Computed values

hydrogenated amorphous silicon, with 10% H (modelled as H12Si108), reaction Si-Si + H2S → Si-SH + H-Si of one molecule with one Si-Si bond, at one 2.35 Å bond picked for a low transition state, with the attacked Si bonded to 4 Si, and the leaving Si to 4 Si at angles of 99°, 104° and 119° to the bond by rev-vdW-DF2 on r²SCAN+rVV10 geometries (remark: the same calculation in r2SCAN+rVV10 missed its lab check on reaction energies; a learned potential made the glass; other bonds change too; some cells of the glass have a lower form) → product-state energy with the free molecule plus empty glass as the zero of energy (negative = more stable) -0.35 eV
Si0.5Ge0.5(100)(2×1) with two H per dimer (one on each atom), etch step (*Ge)2GeH2 → the surface without it + GeH2(g) (GeH2 leaving; once the site has reacted with 1 H2), A_cell = 1.22 nm² by RPBE//r²SCAN+rVV10 (remark: r2SCAN+rVV10 missed its lab check on desorption; one random arrangement of the alloy) → net energy change of the reaction ending in isolated products 2.78 eV
(01-12) surface of InF3, ligand transfer F* + TiCl4 → Cl* + TiFCl3, which hands Cl to a top In atom (originally bonded to 6 F; already with 2 Cl in place of as many F), 1.17 nm² slab cell by r²SCAN+rVV10 (remark: not checked against measurements; the ligand ends on another atom) → ΔE_r from isolated reactants to desorbed products -0.23 eV
dissociation of adsorbed AlH(CH3)2 into adsorbed AlH(CH3) and CH3 on the Al/Co-terminated CoAl(110) surface bearing 6.6 CO per nm², slab cell with a surface area of 0.91 nm² by RPBE//rev-vdW-DF2 (remark: this method puts whole depositions too far uphill) → ΔE_rxn (species adsorbed separately) -0.20 eV
the reaction SiBrI2* → SiI2* + Br* on Si-terminated ZrSi2(021) (axes c < a < b) by r²SCAN+rVV10//rev-vdW-DF2 (remark: not checked against measurements) → ΔE_rxn (species adsorbed separately) -0.89 eV
bare hex-La2O3(0001), etch step COF2(g) → COF (on 1 La and 1 O) + F (on 3 La), with the surface's La-O formed (COF2 breaking its C-F bond), A_cell = 1.20 nm² by RPBE//r²SCAN+rVV10 (remark: not checked against measurements) → energy of the product state with respect to the non-interacting reactants -1.66 eV
adsorbate-free α-Al2O3(1-102), etch step SF4(g) → F (on 1 Al) + SF3 (on 1 O) (SF4 breaking its S-F bond), A_cell = 1.22 nm² by rev-vdW-DF2//r²SCAN+rVV10 (remark: not checked against measurements) → energy of the product state with respect to the non-interacting reactants -1.73 eV
decomposition of surface-bound IrO(CH2CHCHCH2) to surface-bound Ir(CH2CHCHCH2) and oxygen adatom on Ir(100) by rev-vdW-DF2 (remark: this method puts whole depositions too far uphill) → ΔE_rxn (species adsorbed separately) -0.17 eV
amorphous SiO2 with an OH coverage of 4.1 nm⁻², etch step (*O)2SiF2 + HF(g) + NH3(g) → (*O)SiF3 + *OH + NH3(g) (HF breaking the Si-O back bond, with NH3 as the proton's relay; once the site has reacted with 1 HF), initial bond lengths at one Si site: Si–F 1.57 and 1.57 Å, Si–O 1.61 and 1.61 Å, cell area 1.45 nm² by RPBE//r²SCAN+rVV10 (remark: not checked against measurements; one patch of a glass that a learned potential made; one site of one small amorphous model; the surface is metastable, as it has a lower form) → ΔE_r from isolated reactants to desorbed products -0.21 eV, reaction energy from the separated reactants to the separated products, at the best site found -0.44 eV, energy of reaction from the isolated reactants to the adsorbed products, without desorption -0.49 eV
bare Co(0001), reaction TiCl3* → TiCl2* + Cl* (further dissociation; following TiCl4 → TiCl3* + Cl*; the grafted Ti is bonded to seven Co of the surface), 0.84 nm² cell by rev-vdW-DF2//r²SCAN+rVV10 (remark: not checked against measurements) → reaction energy ΔE 0.27 eV, E_rxn to the product, at the best site located 0.19 eV
elementary step HCOOH* → CHOH* + O* on CH2CHCH2-covered Mo(110) with 2.7 preadsorbed CH2CHCH2 per nm², slab cell with a surface area of 1.12 nm² by rev-vdW-DF2 (remark: not checked against measurements; an adsorbed state may be short-lived) → ΔE_rxn (species adsorbed separately) -1.17 eV
otherwise clean GaN(10-10) with one Sc atom in the nearest like top site that isn't bonded to the site, reaction CH3* + H* → CH4(g) (recombinative desorption) at two bonded surface atoms (Ga-CH3 and N-H), in-plane supercell area 1.32 nm² by HSE06-D3(BJ)//r²SCAN+rVV10 (remark: not checked against measurements) → ΔE to the non-interacting products (reaction energy) 1.77 eV, reaction energy to the adsorbed products, before desorption 1.25 eV, E_des (product) 0.52 eV
SiF2CH3* → CH3* + SiF2* on Si/Ti-terminated Ti5Si3(0001) by RPBE//rev-vdW-DF2 (remark: not checked against measurements; the program warned about an electronic state) → ΔE_rxn (species adsorbed separately) -0.02 eV
the reaction Zn(C2H5)2* + WO2Cl2* → Zn(C2H5)2Cl* + WO2Cl* on W(110) by RPBE//rev-vdW-DF2 (remark: this method puts whole depositions too far uphill; a pose with a barely broken bond is lower; a bond is so stretched that an adsorbate may be little more than its pieces) → ΔE_rxn (species adsorbed separately) 0.45 eV
the reaction Al(N(CH3)2)Br2* → AlBr2* + N(CH3)2* on Al-terminated D023-ZrAl3(110) by optB88-vdW//rev-vdW-DF2 (remark: this method puts whole depositions too far uphill) → ΔE_rxn (species adsorbed separately) 0.05 eV
reaction Si2H6* → 2 SiH3* on Co/Si-terminated CoSi(100) precovered with 1.3 iPr-amd per nm², 1.56 nm² cell, iPr-amd: N,N'-diisopropylacetamidinate by r²SCAN+rVV10//rev-vdW-DF2 (remark: not checked against measurements; it may split as it lands; the slab's lower magnetic state isn't used) → ΔE_rxn (species adsorbed separately) -0.75 eV
β-Si3N4(0001) surface with 6.0 OH groups and 6.0 NH groups per nm², etch step (*N)2(*NH)Si(OH) + HF(g) + NH3(g) → (*N)2(*NH)SiF + H2O(g) + NH3(g) (HF replacing OH, with NH3 as the proton's relay), A_cell = 1.50 nm² by HSE06-D3(BJ)//r²SCAN+rVV10 with a CCSD(T) cluster correction (remark: not checked against measurements; the surface is metastable, as it has a lower form) → relative energy of the separated products (separated reactants = 0) -0.28 eV, ΔE_rxn from isolated reactants to adsorbed products (before desorption) -1.26 eV, combined desorption energy of the two volatile products 0.99 eV
dissociation step *CCHCHCHCO → *CHCHCHC + *CO on the (100) facet of Rh by rev-vdW-DF2 (remark: not checked against measurements) → ΔE_rxn (species adsorbed separately) -0.70 eV
bare rutile SnO2(110), ligand transfer O* + NbF5 → O-NbF4* + F*, which hands F to a top Sn atom (originally bonded to 5 O), 1.29 nm² cell by ωB97M-V//r²SCAN+rVV10 (remark: not checked against measurements; sensitive to the slab's thickness; the ligand ends on another atom) → reaction energy ΔE_r from the isolated reactants to the product -3.13 eV
reaction Ni(tmeda)(C2H4)Cl* → Ni(tmeda)Cl* + C2H4* on Al-terminated Ni2Al3(10-11), tmeda: tetramethylethylenediamine by optB88-vdW//rev-vdW-DF2 (remark: this method puts whole depositions too far uphill) → ΔE_rxn (species adsorbed separately) -2.13 eV
*CH2NC(CH3)NCH → *CHNC(CH3)NCH + *H on the Al/Ru-terminated RuAl(110) facet by rev-vdW-DF2 (remark: not checked against measurements) → ΔE_rxn (species adsorbed separately) -0.32 eV
fluorinated (-111) surface of monoclinic ZrO2 with 18.0 F atoms per nm², ligand transfer F* + HCOOH → HCOO* + HF, which hands HCOO to a top Zr atom (originally bonded to 5 F and 3 O), 1.33 nm² slab cell by r²SCAN+rVV10 (remark: not checked against measurements; the product has a lower form; the starting site has a lower form; the surface is metastable, as it has a lower form) → ΔE_r from isolated reactants to desorbed products 0.19 eV, reaction energy of the product desorption step 0.61 eV
stepped silicon (001)-(2×1) surface, rebonded SB edge structure, all other surface sites capped by H, reaction CH3* + H* → CH4(g) (recombinative desorption) at the two atoms of the upper terrace's last dimer (Si-CH3 and Si-H), in-plane supercell area 4.73 nm² by r²SCAN+rVV10 (remark: not checked against measurements; a bare dimer is flat rather than buckled in some state) → ΔE to the non-interacting products (reaction energy) 1.85 eV, reaction energy to the adsorbed products, before desorption 1.72 eV, E_des (product) 0.13 eV
elementary step HCHO* → HCO* + H* on CH3-covered Ru(0001) with 5.9 preadsorbed CH3 per nm², slab cell with a surface area of 1.02 nm² by rev-vdW-DF2 (remark: not checked against measurements; an adsorbed state may be short-lived) → ΔE_rxn (species adsorbed separately) -0.54 eV
H elimination from adsorbed Si2H6 to adsorbed SiH3SiH2 on Si-terminated IrSi(011) (lattice axes b < a < c) carrying 8.9 Cl/nm², slab cell with a surface area of 1.57 nm² by r²SCAN+rVV10//rev-vdW-DF2 (remark: not checked against measurements) → ΔE_rxn (species adsorbed separately) -2.08 eV
(0001) surface of LaF3, ligand transfer F* + BCl3 → Cl* + BFCl2, which hands Cl to a top La atom (originally bonded to 9 F; already with 1 Cl in place of as many F), 1.33 nm² slab cell by r²SCAN+rVV10 (remark: not checked against measurements; other bonds change too) → ΔE_rxn from the most strongly bound state found to the separated products 1.27 eV
Ge(100)-(2×1):Br with one Br on each dimer atom, etch step (*Ge)2GeBr2 + F(g) → (*Ge)GeBr2F + *Ge• (F• breaking the Ge-Ge back bond; once the site has reacted with 1 Br2), 1.28 nm² slab cell by r²SCAN+rVV10 (remark: not checked against measurements; includes the strain of a crowded layer; its electronic state is in doubt; one ligand starts as a bridge to another atom; other bonds change too) → reaction energy ΔE_r from the isolated reactants to the product -4.17 eV
the reaction HN(CH3)2* → N(CH3)2* + H* on Co/Si-terminated CoSi2(110) by optB88-vdW//rev-vdW-DF2 (remark: not checked against measurements) → ΔE_rxn (species adsorbed separately) -0.19 eV
surface reaction SiH2I2* ⟶ SiH2I* + I* over Si-terminated MnP-type RhSi (011) (b < a < c) bearing 12.6 Si per nm² of precoverage, slab cell with a surface area of 1.58 nm² by r²SCAN+rVV10//rev-vdW-DF2 (remark: not checked against measurements; the search may have missed a lower arrangement of the layer) → ΔE_rxn (species adsorbed separately) -1.16 eV
(100) surface of LiF, ligand transfer F* + SiI(CH3)3 → I* + SiF(CH3)3, which hands I to a top Li atom (originally bonded to 5 F), 1.18 nm² slab cell by ωB97M-V//r²SCAN+rVV10 (remark: not checked against measurements; the product has a lower form) → ΔE_r from isolated reactants to desorbed products 1.16 eV, reaction energy of the product desorption step 1.12 eV
glassy Si4O5N2, reaction Si-O + HCl → Si-Cl + H-O of one molecule with one Si-O bond, representative scissile bond of 1.61 Å, attacked Si center bearing 2 O and 2 N, departing O 2-fold coordinated by Si with a bond angle of 167° by r²SCAN+rVV10 (remark: this method missed its lab check on reaction energies; a learned potential made the glass) → product-state energy with the free molecule plus empty glass as the zero of energy (negative = more stable) 1.13 eV
splitting of surface-bound SiH2Br2 into surface-bound SiHBr2 and one hydrogen adatom on the molybdenum/silicon-terminated (110) face of tetragonal MoSi2 by r²SCAN+rVV10//rev-vdW-DF2 (remark: not checked against measurements) → ΔE_rxn (species adsorbed separately) -0.03 eV